Calculated properties

fcc Ir Σ11 (113)[1$\bar{1}$0] symmetric tilt grain boundary containing Nb solute, Γ = 1/0.86 atoms/nm² by r²SCAN (remark: not checked against measurements) -> surface segregation energy from a substitutional site in bulk Ir, solute at its most stable site on either fracture surface (negative if bound) -0.02 eV